r2SCAN on HSE06 geometries run on InGaZnO4 (P2/m), Se on O's site, Ga and Zn ordered in rows, charge +1, spin 1/2, on the O site with 2 Ga and 2 Zn at a mean 2.03 Å, about Cs symmetry, nucleus: In with 6 O at 2.12 to 2.27 Å, 3.44 Å from the atom with the most spin (remark: this charge is never the stable one) finished: NQCC of ¹¹⁵In = 167 MHz, Voronoi spin population of the atom = -0.001 electrons
PBEsol (partly with r2SCAN force constants) + T-matrix and Boltzmann transport run on zinc-blende GaAs (F-43m), Sb on Ga's site, charge +2, no free-carrier scattering, 1e20 defects/cm³ (remark: the same calculation in r2SCAN missed its lab check on dopants that give free carriers; the defect's scattering is probably a little low; the change in the bonds probably reaches beyond the atoms calculated; from a small supercell, whose images affect the defect strongly) finished: phonon heat conductivity at a temperature of 200 K = 41.9 W m⁻¹ K⁻¹, phonon heat conductivity at a temperature of 400 K = 21.2 W m⁻¹ K⁻¹, phonon heat conductivity at a temperature of 600 K = 13.9 W m⁻¹ K⁻¹
HSE06-D3//r2SCAN+rVV10 run on AlEt3 adsorbed on β-Si3N4(0001) with 6.0 F and 6.0 NH per nm², coverage 0.67 per nm², intact (remark: not checked against measurements; counts from the monomer, though the vapour can be largely dimers; at best metastable, as a reacted form is lower in r2SCAN+rVV10) finished: adsorption energy, defined as E(adsorbate/surface) − E(surface) − E(free adsorbate) = -0.91 eV
RPBE//rev-vdW-DF2 run on Mo(NH2)Br adsorbed on Mo/N-terminated β-Mo2N(001) (remark: the same calculation in rev-vdW-DF2 missed its lab check; the program warned about an electronic state) finished: ΔE_form (ref. Mo(s), HBr(g), NH3(g), H2(g)) = -1.22 eV
r2SCAN run on amorphous In-Zn oxide (In:Zn = 1:2) (remark: a learned potential made the glass) finished: share of linked metal-oxygen polyhedra that share a corner = 81 %, share of linked metal-oxygen polyhedra that share an edge = 19 %, share of linked metal-oxygen polyhedra that share a face = 0 %
r2SCAN with half a core hole run on amorphous oxide with a metal composition of In:Ga:Zn = 1:3:6, O atom (of a hydroxyl; neighbours Ga at 1.91 Å (which has 5 O), In at 2.23 Å (6 O), Zn at 2.24 Å (6 O); H at 0.994 Å; 0.99 Å from the defect) at interstitial H (charge +1; as a hydroxyl; nearest metals Ga at 2.3 Å, Zn at 2.5 Å, In at 2.6 Å, In at 2.9 Å and Ga at 2.9 Å) (remark: such values missed their lab check; a learned potential made the glass) finished: ΔE_onset (O K-edge XAS, relative to the same atom without the defect) = 2.16 eV, O K-edge XANES centroid shift (same atom, with defect minus without) = 1.62 eV
ωB97X-D3(BJ) run on exchange reaction AlH(CH3)2(g) + AlI3(g) → Al(CH3)2I(g) + AlHI2(g) finished: bond length r(Al–H) (reactant 1, reacting bond) = 1.59 angstrom, Mayer bond index for the Al-H bond that reacts in the first reactant = 0.94, q_Hirshfeld(Al) in the first reactant = 0.55 e, reacting Al-I bond distance in reactant 2 = 2.43 angstrom, Mayer bond order (MBO) of the reactive Al–I bond in the second reactant = 1.29, charge on the aluminum centre in the second reactant by Hirshfeld partitioning = 0.35 e
B2GP-PLYP-D3(BJ)//ωB97X-D3(BJ) run on gas-phase dissociative ionization e⁻ + NHSiMe3 → (CH3)2SiNH + CH3⁺ + 2 e⁻, parent molecule: trimethylsilylaminyl radical (remark: not checked against measurements) finished: thermochemical threshold Eth(0 K) = 11.47 eV
HSE06-D3(BJ)//r2SCAN+rVV10 run on a-SiO2 (4.1 OH/nm²), reaction O-H* + RuO4 → O-RuO3(OH)* at a full inhibitor layer of 1,2,4-triazole (bound by triazole + OH* → C2H2N3* + H2O; 3.4 per nm²), less one molecule per cell,, 1.45 nm² cell (remark: not checked against measurements; one patch of a glass that a learned potential made; the slab has a lower form) finished: saddle-point energy relative to the isolated reactants = 0.99 eV, activation barrier from the adsorbed state = 1.54 eV, TS energy on the inhibited surface relative to that on the uninhibited surface, each at its best site = 0.19 eV
PBE0-D3(BJ) run on gaseous TiCl3(OtBu) finished: interatomic distance between the central titanium atom and the chlorine atom of the ligand = 2.192 angstrom, interatomic distance between the central titanium atom and the oxygen atom of the ligand = 1.710 angstrom, IAO partial charge of the central Ti atom = 1.26 e, Q_Bader of the central Ti = 2.14 e
transition-state theory on optB88-vdW//r2SCAN+rVV10 run on bare Ru(0001) surface, reaction Ru(PhEt)(Et-chd) → Ru(PhEt)* + Et-chd* (Ru(PhEt)(Et-chd) = (1-ethyl-1,4-cyclohexadiene)(ethylbenzene)ruthenium) at a full inhibitor layer of aniline (bound by aniline → C6H6N* + ½ H2; 1.9 per nm²), less one molecule per cell,, 1.57 nm² cell, gas at 10 Pa (remark: not checked against measurements; a by-product's leaving isn't counted; from a constrained structure, not a true saddle; the product can fall back, so it assumes a further step that takes 1 s; with estimated vibrations) finished: log₁₀ of the net reaction rate per surface site (s⁻¹) at 150 °C, side reactions ignored = -10.7, log₁₀ of the net reaction rate per surface site (s⁻¹) at 250 °C, side reactions ignored = -6.2, log₁₀ of the net reaction rate per surface site (s⁻¹) at 350 °C, side reactions ignored = -3.1
RPBE + transition-state theory with a kT/h prefactor run on near-interface oxygen vacancy in a-ZrO2/a-SiO2, 0.3 Å into the amorphous ZrO2 from interface 1, total charge 0, reaction: the O vacancy + H2 → 2 H on its cations (remark: one path at one site in one model; the H2 is bound to the site; may include a change elsewhere in the stack; not checked against measurements) finished: log10(k_rev/s⁻¹) with zero-point energy correction at 125 °C = -0.5, log10(k_rev/s⁻¹) with zero-point energy correction at 400 °C = 5.2